First-principles data

formula, symmetry, method, result
Ca6Ge2N, P21/c, DFT (r2SCAN), nearest neighbours (Ca–N) 2.37 Å; nearest neighbours (Ca–Ge) 3.00 Å
C26H22Cl2IrN6, "P-1, #2", r²SCAN+rVV10, nearest neighbours (Ir–Cl) 2.35 Å
LiAgCoF6, "C2/c, #15", r²SCAN+U, nearest neighbours (Co–F) 1.85 Å; nearest neighbours (Li–F) 1.94 Å; nearest neighbours (Ag–F) 2.10 Å
TiNbO4, "I-4m2, #119", r²SCAN+U, nearest neighbours (Nb–O) 1.98 Å; nearest neighbours (Ti–O) 2.01 Å
Ba5Bi3, P63/mcm, r²SCAN+rVV10, nearest neighbours (Ba–Bi) 3.50 Å
Ba2MgCu2, R-3m, r²SCAN+rVV10, nearest neighbours (Mg–Cu) 2.64 Å; nearest neighbours (Ba–Cu) 3.06 Å
KNiCoF6, "C2, #5", r²SCAN+U, nearest neighbours (Co–F) 1.92 Å; nearest neighbours (Ni–F) 1.99 Å; nearest neighbours (K–F) 2.64 Å
Ti3Te4, "C2/m, #12", DFT (r2SCAN), nearest neighbours (Ti–Te) 2.75 Å
CaLa2Co, "R3m, #160", DFT (r2SCAN), nearest neighbours (La–Co) 2.74 Å; nearest neighbours (Ca–Ca) 4.01 Å
CsPbTa6Cl18, "P-31c, #163", DFT (r2SCAN), nearest neighbours (Ta–Cl) 2.44 Å; nearest neighbours (Pb–Cl) 2.93 Å; nearest neighbours (Cs–Cl) 3.69 Å
Pu2(CN2)N2, P-3m1, DFT (r2SCAN), nearest neighbours (C–N) 1.23 Å; nearest neighbours (Pu–N) 2.24 Å
Zr5TiNi6, "C2/m, #12", DFT (r2SCAN), nearest neighbours (Ti–Ni) 2.46 Å; nearest neighbours (Zr–Ni) 2.59 Å
BiMgF6, R-3, DFT (r2SCAN), nearest neighbours (Mg–F) 1.98 Å; nearest neighbours (Bi–F) 2.14 Å
K6OBr3, "R-3c, #167", r²SCAN+rVV10, nearest neighbours (K–O) 2.57 Å; nearest neighbours (K–Br) 3.33 Å
Sr5Si2As, "I4/mcm, #140", DFT (r2SCAN), nearest neighbours (Si–Si) 2.51 Å; nearest neighbours (Sr–Si) 3.23 Å; nearest neighbours (Sr–As) 3.42 Å
CrNi4, "Immm, #71", DFT (r2SCAN), nearest neighbours (Ni–Ni) 2.43 Å; nearest neighbours (Cr–Cr) 2.48 Å
RbBaFeH6, "F-43m, #216", DFT (r2SCAN), nearest neighbours (Fe–H) 1.60 Å; nearest neighbours (Ba–H) 2.87 Å; nearest neighbours (Rb–H) 2.87 Å
NpNBr, "P4/nmm, #129", r²SCAN+rVV10, nearest neighbours (Np–N) 2.25 Å; nearest neighbours (Np–Br) 3.20 Å
Ba6SeS4, "Cmcm, #63", r²SCAN+rVV10, nearest neighbours (Ba–S) 3.09 Å; nearest neighbours (Ba–Se) 3.33 Å
AcNiIrO6, P312, r²SCAN+U, nearest neighbours (Ir–O) 1.92 Å; nearest neighbours (Ni–O) 1.96 Å; nearest neighbours (Ac–O) 2.51 Å
RbPu2O6, "P-1, #2", DFT (r2SCAN), nearest neighbours (Pu–O) 1.88 Å; nearest neighbours (Rb–O) 3.10 Å
Ca5Al2N4, "Cmce, #64", DFT (r2SCAN), nearest neighbours (Al–N) 1.86 Å; nearest neighbours (Ca–N) 2.43 Å
Tl2PuS2Cl2, Cmcm, r²SCAN+rVV10, nearest neighbours (Pu–S) 2.62 Å; nearest neighbours (Pu–Cl) 2.63 Å; nearest neighbours (Tl–S) 3.10 Å
YFeCoGe2, "I-4m2, #119", DFT (r2SCAN), nearest neighbours (Co–Ge) 2.38 Å; nearest neighbours (Fe–Ge) 2.38 Å; nearest neighbours (Y–Ge) 3.09 Å